First-principles data

Crystal	Space group	System	Method	Average volume per atom [A^3/atom]
Cu₄Sn	I4/m	-1.6% biaxial strain in the (001) plane	GGA-PBEsol	13.1
NbSeS₄	C2/c	-	rev-vdW-DF2	22.2
Y₄PdZn	P4/mmm	-	OFR2	25.4
AgCuIn₂S₄	I4̄	-	MACE-MPA-0 (machine-learned potential)	23.6
SnGe₅	P3m1	at 1.5 GPa	HSE	24.4
ScSnSbTe₄	R3m	-1% uniaxial strain along [0001]	r²SCAN+rVV10	31.2
Zn₃WN₄	I4̄2m	-3% biaxial strain in the (100) plane	GGA-PBEsol	11.7
Nb₄CN	I4̄m2	-	GGA-PBEsol	13.7